DFT-HSE06 predicts that Rb2TeO4 (rubidium tellurate) (I4/mmm) has a computed energy gap of 2.91 eV.